At the r²SCAN level, BaCa6(11-20) surface (R-3) (t_film = 8.2 Å) shows a work function of 2.69 eV.
According to PBEsol, Ir2Co(100) surface (C2/m) (t_film = 14.0 Å) has a work function of 5.26 eV.
According to HSE06, Sc2AuAl3(10-10) surface (P6_3/mmc) (t_film = 13.9 Å) has a work function of 3.57 eV.
At the r²SCAN level, WMn2Ga(110) surface (P4/mmm) (t_film = 6.3 Å) (remark: doubtful) shows a work function of 4.71 eV.
At the HSEsol level, Hf2AlC MAX phase(10-10) surface (P6_3/mmc) (t_film = 11.2 Å) shows a work function of 3.83 eV.
According to PBEsol, CaPdGe(010) surface (P2_1/c) (t_film = 5.7 Å) has a work function of 3.55 eV.
According to rVV10, a nanosheet of HfSeTe (C2/m) (3 ML) has a work function of 4.99 eV.
According to LDA, the (10-10) surface of ZrRh3Ge2 (P63/mmc) (7.3 Å film) has a work function of 4.95 eV.
At the BLYP level, the (010) surface of Pd2Sn (Pnma) (8.7 Å film) shows a work function of 4.12 eV.
According to r²SCAN, a film with its surfaces parallel to the (100) planes of ZrAuCu (around 8 angstroms thick, outermost gold swapped out for silver) has a work function of 3.84 eV.
At the LDA level, the (100) surface of LaSb2 (P4/nmm) (13.6 Å film) shows a work function of 3.20 eV.
At the optB88-vdW level, a film with its surfaces parallel to the (11-20) planes of SrCu (around 8 angstroms thick, outermost copper swapped out for silver) shows a work function of 3.15 eV.
At the PBEsol level, NiAlNO(101) surface (P4/nmm) (t_film = 15.6 Å) shows a work function of 4.19 eV.
According to r²SCAN, LaRh6In5(010) surface (Cmmm) (t_film = 20.4 Å) has a work function of 4.58 eV.
According to HSE12s, V2Ru(10-10) surface (P-3m1) (t_film = 10.7 Å) has a work function of 3.97 eV.
At the PBEsol level, Ta4Co5(100) surface (I4/mmm) (t_film = 8.0 Å) shows a work function of 4.09 eV.
According to r²SCAN, ZrTiZnGa(100) surface (I-4m2) (t_film = 6.2 Å) has a work function of 3.85 eV.
According to HSE06, Ag3ZnAl6(10-10) surface (P-3m1) (t_film = 5.1 Å) has a work function of 4.36 eV.
At the TM level, Cr4Ga(101) surface (I4/m) (t_film = 7.9 Å) shows a work function of 3.79 eV.
According to LDA, a nanosheet of BaPbI (R-3m) (1 ML) (remark: doubtful) has a work function of 4.89 eV.
At the r²SCAN level, the (110) surface of Sc5RuAu4 (P4/mmm) (9.3 Å film) shows a work function of 3.73 eV.
At the PBEsol level, the (110) surface of Ru2GeSn (P4/mmm) (6.5 Å film) shows a work function of 4.71 eV.
At the r2SCAN+D4+SOC level, the (100) surface of Sr2Au2Al (Fdd2) (10.8 Å film) shows a work function of 2.88 eV.
According to r2SCAN+rVV10, a nanosheet of Bi3Se4 (R-3m) (2 ML) has a work function of 4.66 eV.